First-principles data

Calculations on the (11-20) surface of EuPdP (space group P63/mmc) (6.2 Å film) with DFT-r2SCAN yield a surface energy per unit area of 1.32 J/m2.

With MS-B86bl, we obtain for the CaRuCoSi$_2$(100) surface (space group I-4m2) (6.0 Å film) (remark: doubtful: it includes the strain energy of another functional's geometry) a surface energy per unit area of 1.93 J/m2.

With SevenNet-0 (machine-learned potential), we obtain for the Sn$_6$S$_2$SeTe$_3$(010) surface (space group C2/m) (19.3 Å film) a surface energy per unit area of 0.19 J/m2.

With DFT-r2SCAN, we obtain for the (100) surface of Cu2SnS3 (space group Cmc21) (5.7 Å film) a surface energy per unit area of 0.30 J/m2.

Calculations on the MgSc$_2$Pd$_3$(110) surface (space group P4/mmm) (9.3 Å film) with MACE-MPA-0 (machine-learned potential) yield a surface energy per unit area of 1.03 J/m2.

Calculations on the NbFe$_4$B$_2$(100) surface (space group Cmmm) (6.7 Å film) with MACE-MPA-0 (machine-learned potential) yield a surface energy per unit area of 2.56 J/m2.

Calculations on the CuCdAlS$_3$(010) surface (space group Cm) (3.8 Å film) with r²SCAN+D3(BJ)-ATM (remark: doubtful: it includes the strain energy of another functional's geometry) yield a surface energy per unit area of 0.54 J/m2.

Calculations on the (100) surface of IrAsTe (space group P21/c) (12.4 Å film) with SCAN+rVV10 (remark: doubtful: it includes the strain energy of another functional's geometry) yield a surface energy per unit area of 1.00 J/m2.

With MACE-MPA-0 (machine-learned potential), we obtain for the (110) surface of YTaO4 (space group I41md) (4.9 Å film) a surface energy per unit area of 0.64 J/m2.

Calculations on the Pt$_3$Ag$_5$(110) surface (space group P4/mmm) (9.9 Å film) with rMS-RPBEl (remark: doubtful: it includes the strain energy of another functional's geometry) yield a surface energy per unit area of 1.24 J/m2.

With DFT-PBEsol, we obtain for the (001) surface of Rb4KF5 (space group I4/m) (11.1 Å film) a surface energy per unit area of 0.16 J/m2.

With r²SCAN+D3(BJ), we obtain for the Hg$_2$ZnTe$_3$(100) surface (space group I-4m2) (6.7 Å film) a surface energy per unit area of 0.33 J/m2.

With DFT-PBEsol, we obtain for the YScRhPt(110) surface (space group P4mm) (11.7 Å film) a surface energy per unit area of 1.32 J/m2.

With r²SCAN+rVV10, we obtain for the (110) surface of RuPt2Ni2Al5 (space group P4mm) (4.2 Å film) a surface energy per unit area of 1.93 J/m2.

Calculations on the (010) surface of Hf6CN5 (space group Cmmm) (6.8 Å film) with DFT-r2SCAN yield a surface energy per unit area of 1.51 J/m2.

With DFT-PBEsol, we obtain for the La$_5$Ga$_2$(001) surface (space group C2/c) (4.3 Å film) a surface energy per unit area of 1.04 J/m2.

With DFT-HSE06, we obtain for the MnCoGa(110) surface (space group I4mm) (10.4 Å film) (remark: doubtful: it includes the strain energy of another functional's geometry) a surface energy per unit area of 1.36 J/m2.

With DFT (LDA), we obtain for the hexagonal K$_3$Bi(0001) surface (space group P6$_3$/mmc) (21.7 Å film) (remark: doubtful: it includes the strain energy of another functional's geometry) a surface energy per unit area of 0.30 J/m2.

With DFT-PBEsol, we obtain for the Pb$_2$PdCl$_6$(001) surface (space group P2$_1$/c) (16.1 Å film) a surface energy per unit area of 0.16 J/m2.

Calculations on the Ba$_3$NF$_3$(010) surface (space group P2$_1$/m) (8.0 Å film) with PET-MAD-S 1.6 (machine-learned potential) yield a surface energy per unit area of 0.54 J/m2.

Calculations on the LiTaIrAl(110) surface (space group F-43m) (6.5 Å film) with vdW-DF-C09 (remark: doubtful: it includes the strain energy of another functional's geometry) yield a surface energy per unit area of 2.73 J/m2.

With r²SCAN+SOC, we obtain for the La$_3$Pd$_2$Si$_2$N$_3$(100) surface (space group I4/mmm) (3.9 Å film) (remark: doubtful: it includes the strain energy of another functional's geometry) a surface energy per unit area of 1.07 J/m2.

With DFT-HSE06, we obtain for the (100) surface of ScNiSi3 (space group Cmmm) (5.7 Å film) (remark: doubtful: it includes the strain energy of another functional's geometry) a surface energy per unit area of 1.73 J/m2.

Calculations on the ordered Mg$_{0.5}$Hg$_{0.5}$O(001) surface (space group C2/c) (10.7 Å film) with DFT-HSE06 yield a surface energy per unit area of 0.26 J/m2.